Computed values

digallium pentatelluride in C2/m by derived from a calculation of effective masses (r2SCAN on HSE06+D3's structure, without spin-orbit coupling) => ratio of maximum to minimum in-plane electron effective mass in r2SCAN 9.29, r2SCAN electron effective mass along the lightest in-plane direction 0.32 mₑ